| compound | symmetry | functional | calculated min. direct gap [eV] |
|---|---|---|---|
| K3PSe3S | Cm | LDA | 2.172 |